Computed values

Compound & Space group & Functional & Compression modulus [GPa] \\
\hline
monoclinic V$_{2}$O & C2/m, monoclinic & DFT (r2SCAN) & 171 \\
tetragonal CrMgSi & P4/nmm, tetragonal & DFT-PBEsol & 92 \\
rhombohedral V$_{6}$CSb$_{2}$Te$_{2}$ & R$\bar{3}$m, rhombohedral & DFT-PBEsol & 125 \\
orthorhombic ZrSe$_{2}$S & Pnma, orthorhombic & r2SCAN+rVV10 & 41 \\
cubic AlPtSi & F$\bar{4}$3m, cubic & DFT (r2SCAN) & 166 \\
Ca2CoAlO5 & Ima2 & r2SCAN+U & 139 \\
CmCoSi & Pnma & DFT (r2SCAN) & 99 \\
tetragonal Co$_{4}$V & I4/m, tetragonal & DFT (r2SCAN) & 197 \\
tetragonal Nb$_{5}$Ge$_{3}$ & I4/mcm, tetragonal & DFT (r2SCAN) & 190 \\
ScHf2TiGe2 & P-4m2 & DFT (r2SCAN) & 124 \\
triclinic Pb$_{4}$Fe$_{3}$ScO$_{16}$B$_{4}$ & P$\bar{1}$, triclinic & r2SCAN+U+rVV10 & 78 \\
tetragonal Os$_{2}$Mn$_{2}$O$_{7}$ & I4$_{1}$22, tetragonal & DFT (r2SCAN) & 152 \\